crystal & symmetry & method & result \\
\hline
InGaPSb & Cc & DFT-r2SCAN & maximum zone-centre vibrational frequency of the computational cell 343.7 cm⁻¹; mixing enthalpy with respect to I4̄2d In₂PSb and I4̄2d Ga₂PSb 8.653 meV atom⁻¹ \\
TiAlSe & P4/nmm & optB88-vdW & N(E) within ~0.2 eV of EF 0.698 states/eV per atom \\